Computed values

1. Langmuir–Hinshelwood step cyclo[C(C(CH)(CH3))CHCHC(CH3)(O)CHCH](a) + O(a) → cyclo[C(C(CH)(CH3))CCHC(CH3)(O)CHCH](a) + OH(a) over Ru(10-11): rev-vdW-DF2 C-H bond length in the transition state (breaking bond) 1.51 Å, H–O distance in the transition state, forming bond 1.22 Å, ν_imag of the transition state (magnitude, slab frozen) 1521 cm⁻¹, q_ads(TS), net Bader charge -2.02 e, zero-point vibrational energy correction to the forward reaction barrier -0.14 eV
2. H-transfer step from adsorbed CH2N to the Rh(111) surface, CH2N* → HCN* + H*: rev-vdW-DF2 C-H bond length in the transition state (breaking bond) 1.43 Å, ν_imag of the transition state (magnitude, slab frozen) 678 cm⁻¹, q_ads(TS), net Bader charge -0.47 e, zero-point vibrational energy correction to the forward reaction barrier -0.16 eV
3. CH2N* → HCN* + H* on Al/Sc-terminated Al3Sc(111): rev-vdW-DF2 C-H bond length in the transition state (breaking bond) 1.59 Å, ν_imag of the transition state (magnitude, slab frozen) 767 cm⁻¹, q_ads(TS), net Bader charge -2.13 e, zero-point vibrational energy correction to the forward reaction barrier -0.15 eV
4. H-transfer step from adsorbed CH2CCH2 to the Mo(321) surface, CH2CCH2* → CH2CCH* + H*: rev-vdW-DF2 C-H bond length in the transition state (breaking bond) 1.43 Å, ν_imag of the transition state (magnitude, slab frozen) 791 cm⁻¹, q_ads(TS), net Bader charge -1.55 e, zero-point vibrational energy correction to the forward reaction barrier -0.11 eV
5. H-transfer step from adsorbed CH2CHCH2O to the Co(0001) surface, CH2CHCH2O* → CHCHCH2O* + H*: rev-vdW-DF2 C-H bond length in the transition state (breaking bond) 1.69 Å, ν_imag of the transition state (magnitude, slab frozen) 763 cm⁻¹, q_ads(TS), net Bader charge -1.04 e, zero-point vibrational energy correction to the forward reaction barrier -0.16 eV
6. dissociation of CH3CH2C* into CH3CHC* and H* on Si-terminated hexagonal MoSi2(10-11): rev-vdW-DF2 C-H bond length in the transition state (breaking bond) 1.49 Å, ν_imag of the transition state (magnitude, slab frozen) 611 cm⁻¹, q_ads(TS), net Bader charge -1.61 e, zero-point vibrational energy correction to the forward reaction barrier -0.15 eV
7. the reaction CH3CH2C(O)CHCHCHCH* → CH3CHC(O)CHCHCHCH* + H* on Ir(111): rev-vdW-DF2 C-H bond length in the transition state (breaking bond) 1.41 Å, ν_imag of the transition state (magnitude, slab frozen) 552 cm⁻¹, q_ads(TS), net Bader charge -0.57 e, zero-point vibrational energy correction to the forward reaction barrier -0.14 eV
8. reaction cyclo[CH2CH2CHCHCH]* → CpH* + H* on Al-terminated γ-TiAl(110): rev-vdW-DF2 C-H bond length in the transition state (breaking bond) 1.54 Å, ν_imag of the transition state (magnitude, slab frozen) 1111 cm⁻¹, q_ads(TS), net Bader charge -0.98 e, zero-point vibrational energy correction to the forward reaction barrier -0.19 eV
9. cyclo[CH(O)CH2CH2CHCHCH2CH2CH]_ads → cyclo[C(O)CH2CH2CHCHCH2CH2CH]_ads + H_ads at the copper (111) surface: rev-vdW-DF2 C-H bond length in the transition state (breaking bond) 1.45 Å, ν_imag of the transition state (magnitude, slab frozen) 878 cm⁻¹, q_ads(TS), net Bader charge -0.75 e, zero-point vibrational energy correction to the forward reaction barrier -0.19 eV
10. CH3CH* → CH3C* + H* on Al/Ir-terminated IrAl(110): rev-vdW-DF2 C-H bond length in the transition state (breaking bond) 1.40 Å, ν_imag of the transition state (magnitude, slab frozen) 200 cm⁻¹, q_ads(TS), net Bader charge -0.77 e, zero-point vibrational energy correction to the forward reaction barrier -0.12 eV
11. reaction tmeda* → CH3N(CH3)CH2CHN(CH3)CH3* + H* on Si-terminated NiSi2(111), tmeda: tetramethylethylenediamine: rev-vdW-DF2 (remark: the barrier may be too low, as DFT didn't follow the whole path) C-H bond length in the transition state (breaking bond) 2.12 Å, ν_imag of the transition state (magnitude, slab frozen) 263 cm⁻¹, q_ads(TS), net Bader charge -0.24 e, zero-point vibrational energy correction to the forward reaction barrier -0.22 eV
12. cleavage of hydrogen from surface-bound CH3C(CH3)CH3, with CH3C(CH2)CH3 and H both staying adsorbed, on RuAl(100) terminated by aluminum: rev-vdW-DF2 C-H bond length in the transition state (breaking bond) 1.80 Å, ν_imag of the transition state (magnitude, slab frozen) 506 cm⁻¹, q_ads(TS), net Bader charge -0.84 e, zero-point vibrational energy correction to the forward reaction barrier -0.14 eV
13. C2H6* decomposition to C2H5* + H* over Mo/N-terminated β-Mo2N(001): rev-vdW-DF2 C-H bond length in the transition state (breaking bond) 1.53 Å, ν_imag of the transition state (magnitude, slab frozen) 992 cm⁻¹, q_ads(TS), net Bader charge -0.37 e, zero-point vibrational energy correction to the forward reaction barrier -0.14 eV
14. the reaction N(CH3)3* → CH3N(CH2)CH3* + H* on Al/Ni-terminated NiAl(110): rev-vdW-DF2 C-H bond length in the transition state (breaking bond) 1.55 Å, ν_imag of the transition state (magnitude, slab frozen) 1034 cm⁻¹, q_ads(TS), net Bader charge -0.41 e, zero-point vibrational energy correction to the forward reaction barrier -0.17 eV
15. CH3C(CH2)OH* → CH3C(CH)OH* + H* on Co/Si-terminated CoSi2(110): rev-vdW-DF2 C-H bond length in the transition state (breaking bond) 1.59 Å, ν_imag of the transition state (magnitude, slab frozen) 745 cm⁻¹, q_ads(TS), net Bader charge -0.35 e, zero-point vibrational energy correction to the forward reaction barrier -0.13 eV
16. the reaction Ni(Me-amd)2* → Ni(CH3NC(CH3)NCH2)(Me-amd)* + H* on Ni/Si-terminated NiSi(111), Me-amd: N,N'-dimethylacetamidinate: rev-vdW-DF2 C-H bond length in the transition state (breaking bond) 1.92 Å, ν_imag of the transition state (magnitude, slab frozen) 435 cm⁻¹, q_ads(TS), net Bader charge -1.60 e, zero-point vibrational energy correction to the forward reaction barrier -0.15 eV